Computed values

| Crystal | Symmetry | Case | experimental value | Method | Formation energy [eV/atom] |
|---|---|---|---|---|---|
| Ba2As | No. 164 | - | - | r²SCAN+rVV10 | -1.07 |
| SrIr2P2 | No. 154 | - | - | GGA-PBE | -0.92 |
| ScAuAl | No. 187 | without spin polarization | - | r²SCAN | -0.78 |
| UOCl3 | No. 136 | - | UOCl3 (phase not stated): formation enthalpy = -1163 kJ/mol (298 K) | r²SCAN+rVV10 | -2.43 |
| Ca2NdPbN | No. 123 | - | - | GGA-PBE | -0.89 |
| V3O7 | No. 8 | - | V3O7 (C2/c): formation enthalpy = -2327.9 kJ/mol (298 K) | r²SCAN | -2.48 |
| Zr5SnSb3 | No. 63 | - | - | r²SCAN+rVV10 | -0.79 |
| BiSc2Se3I3 | No. 11 | - | - | r²SCAN+rVV10 | -1.29 |
| InSbSi2Se6 | R3 | - | - | rev-vdW-DF2 | -0.40 |
| 2H delafossite AuAlO2 | - | - | - | HSE06 | -1.93 |
| SnH4 | No. 217 | - | - | rev-vdW-DF2 | 0.27 |
| Rb2VF6 | C2/m | - | - | r²SCAN+U | -3.17 |
| rocksalt ScN | - | without spin polarization | ScN (Fm-3m): formation enthalpy = -285 kJ/mol (298 K) | r²SCAN | -2.18 |
| CsRbIn2I6 | No. 225 | - | - | r²SCAN+rVV10 | -1.04 |
| Re3IrN | No. 186 | - | - | r²SCAN | -0.09 |
| Ca2Fe2RuO8 | No. 5 | - | - | r²SCAN | -2.01 |
| Li2OsVO6 | No. 34 | - | - | r²SCAN+U | -1.95 |
| NiCoO(PO4) | No. 15 | - | - | r²SCAN+U | -1.78 |
| Lu2MgO4 | Pbam | - | - | HSE06 | -3.28 |
| TaB2 | No. 166 | - | TaB2 (P6/mmm): formation enthalpy = -51.7 kcal/mol, or -0.747 eV/atom (298 K) | GGA-PBE | -0.67 |
| MnCl3 | No. 148 | - | - | r²SCAN+U+rVV10 | -1.18 |
| CsNaI2 | Pna21 | - | - | GGA-PBE | -1.39 |
| BaZrTeSe2 | No. 62 | - | - | r²SCAN+D3 | -1.80 |
| K9Pb | P-1 | - | - | r²SCAN | -0.06 |